{"compound": "bare NiAl(110) surface", "system": "Si atom (bonded to O and 3 C) of intact adsorbed SiMe3(OMe), 1.08 nm⁻² coverage", "method": "r2SCAN on r2SCAN+rVV10 geometries", "ground-state Bader charge of Si [e]": 2.88}
{"compound": "Si-Si bond cleavage in Si(SiH3)2F-SiH3 (a cluster model of silicon) by HF in aqueous solution", "system": "with 3 extra explicit water molecules and 1 M etchant, via an associative route", "method": "r2SCAN-D4/SMD//B3LYP-D4", "remark": "this method missed its lab check; the vibrations don't confirm a saddle", "overall free-energy barrier ΔG‡ (25 °C, largest climb from the reactants or any earlier minimum) [kJ mol⁻¹]": 90.1, "log10 of the pseudo-first-order Eyring rate constant per bond in s⁻¹ at 25 °C and 1 mol/L etchant": -3.0}
{"compound": "Ag in place of one Si atom 3.0 Å below the Co/Si-terminated CoSi(100) surface", "method": "r2SCAN+rVV10 on rescaled rev-vdW-DF2 geometries", "remark": "the same calculation in rev-vdW-DF2 missed its lab check on pure metals; the slab may have a lower magnetic state", "segregation energy relative to the equivalent site 4.4 Å below the surface (negative if this site is favored) [eV]": -0.03}
{"compound": "Rh(PF3)2* → Rh(PF3)* + PF3* step on Si-terminated RhSi(011), MnP prototype, with b < a < c", "method": "harmonic transition-state theory on RPBE//rev-vdW-DF2", "log10 k_fwd (s⁻¹) at 200 °C": -2.4, "log10 k_fwd (s⁻¹) at 300 °C": 0.3, "log10 k_fwd (s⁻¹) at 400 °C": 2.1, "log10 k_b (s⁻¹ per site, unit coverages) at 300 °C": 4.3}
{"compound": "gaseous ZrCl(OMe)2⁻", "system": "anion of: chlorodimethoxozirconium", "method": "ωB97M-V//ωB97X-D3(BJ)", "ground-state spin multiplicity (2S + 1)": 1}
{"compound": "Si0.5Ge0.5(100)-(2×1), with one H on each dimer atom, after replacing 4.9 H per nm² by Cl", "system": "removal of one surface atom as SiCl(g), 1.23 nm² cell", "method": "RPBE//r2SCAN+rVV10", "remark": "not checked against measurements; an upper bound; one random arrangement of the alloy", "removal energy of the most easily removed site found, with surface species providing any ligands [eV]": 4.30}
{"compound": "a-InGaZnO (In:Ga:Zn = 1:2:1)", "system": "O atom (neighbours Ga at 1.81 Å (which has 3 O), In at 2.07 Å (5 O), Zn at 2.07 Å (4 O); 4.4 Å from the defect) at an O vacancy holding one H (charge 0; as H on metal; the missing O was bonded to 1 In, 1 Ga and 1 Zn; nearest metals Ga at 1.8 Å, In at 2.1 Å, Zn at 2.5 Å, Ga at 2.9 Å and Zn at 3.1 Å)", "method": "LAK on r2SCAN geometries", "remark": "not checked against measurements; a learned potential made the glass; it may ionize in a larger cell; this form is never the stable one in HSE06", "¹⁷O isotropic hfcc [MHz]": -35.5, "¹⁷O hyperfine principal value (smallest in magnitude) [MHz]": -25.6, "principal ¹⁷O hyperfine coupling constant of intermediate magnitude [MHz]": -26.1, "oxygen-17 principal hyperfine parameter A of largest magnitude [MHz]": -55.0}
{"compound": "amorphous Si3N4", "system": "one He atom, at one cell's bottleneck, in a ring of 4 Si and 4 N atoms, centred 1.62 Å from the nearest atom of the undisturbed glass, closest contact He to Si 1.78 Å", "method": "PBE0-D3(BJ) on r2SCAN+rVV10 geometries", "remark": "not checked against measurements; a learned potential made the glass", "E_a for permeation (highest transition state on the easiest route through the glass vs. the free gas) [eV]": 2.25, "migration barrier from the lowest-energy site to the highest saddle point on the most favorable path through the glass [eV]": 1.98}
{"compound": "α-quartz SiO2", "space_group": "P3221", "system": "Sn on Si's site next to interstitial O, charge +2, spin 1, about C1 symmetry", "method": "HSE06 hybrid DFT", "remark": "such values missed their lab check; not corrected for spin contamination; values under 150 MHz may be the supercell's", "spin-spin contribution to the zero-field splitting D [MHz]": 59592, "magnitude of the zero-field splitting parameter E (spin-spin contribution only) [MHz]": 122}
{"compound": "rock-salt-structured MgO with Mg-site Sr substitution (2 in 16 f.u.)", "system": "one quasi-random cell, stress-free, space group Fmmm, pseudocubic axes a ≤ b ≤ c", "method": "DFT-LDA", "remark": "the same calculation in r2SCAN+rVV10 missed its lab check", "soft phonon frequency for polarization along a [1/cm]": 151, "soft-mode frequency along the b axis [1/cm]": 151, "c-axis soft-mode frequency [1/cm]": 145, "soft-mode fraction of the ionic dielectric tensor component ε_ion,aa": 0.21, "b-axis soft-mode contribution normalized to the b-axis ionic dielectric constant": 0.21, "fraction of the c-axis ionic permittivity due to the soft mode": 0.50}
{"compound": "N_O defect in a-In-Zn-O (In/Zn = 2/1)", "system": "at an O site with original Zn–O bonds of 1.94 and 2.03 Å and In–O bonds of 2.19 and 2.20 Å", "method": "HSE06 hybrid DFT", "remark": "a learned potential made the glass; not checked against measurements, and a related check on crystals missed; the RPA puts such levels lower in energy; one site in one model", "transition level (+/-) below E_c [eV]": 0.48}
{"compound": "Lu3Cu3Ga8", "space_group": "Immm", "system": "r2SCAN structure, axes a < b < c", "method": "LAK", "ρ₀λ product along a (constant mean free path approximation) [×10⁻¹⁶ Ω m²]": 24.4, "ρλ along the b axis at constant λ [×10⁻¹⁶ Ω m²]": 21.6, "product of bulk resistivity and electron mean free path for current along c, with constant mean free path [×10⁻¹⁶ Ω m²]": 32.8, "constant-mean-free-path ρλ (harmonic mean over the three principal axes) [×10⁻¹⁶ Ω m²]": 25.5}
{"compound": "rock-salt titanium(IV) carbide", "space_group": "Fm-3m", "system": "carbon-vacancy-assisted migration of carbon-site boron, path: the lowest for long-range travel", "method": "DFT (PBEsol)", "remark": "not checked against measurements", "diffusion barrier [eV]": 2.28}
{"compound": "isolated neutral Rb–Rh atom pair", "system": "energies in the center-of-mass system, classical scattering by the repulsive branch of the lowest state identified", "method": "scalar-relativistic MP2", "remark": "not checked against measurements; less sure, as one determinant describes the pair poorly; far from CCSD(T), as second order isn't enough", "diffusion cross-section Q⁽¹⁾ at E = 100 eV [Å²]": 4.56, "diffusion cross-section Q⁽¹⁾ at E = 300 eV [Å²]": 3.00, "diffusion cross-section Q⁽¹⁾ at E = 1000 eV [Å²]": 1.70, "diffusion cross-section Q⁽¹⁾ at E = 3000 eV [Å²]": 0.885}
{"compound": "gas-phase dissociative ionization e⁻ + 1-C6H12 → CH2CHCH2CH2 + C2H5⁺ + 2 e⁻", "system": "parent molecule: 1-hexene", "method": "B2GP-PLYP-D3(BJ)//ωB97X-D3(BJ)", "remark": "this method's mean absolute error is over its lab check's limit", "reaction threshold energy from thermochemistry at 0 K [eV]": 11.71}
{"compound": "amorphous In-Ga-Zn oxide (In:Ga:Zn = 5:1:3)", "system": "In atom (bonded to 5 O; to 6 O without the defect; 2.31 Å from the defect) at an O vacancy (charge +2; the missing O was bonded to 3 In and 1 Ga; nearest metals In at 2.3 Å, In at 2.3 Å, Ga at 2.5 Å, In at 2.6 Å and In at 3.4 Å)", "method": "r2SCAN meta-GGA", "remark": "such values missed their lab check, which had only other elements; a learned potential made the glass", "C_Q(¹¹⁵In) [MHz]": 115, "η_Q": 0.89}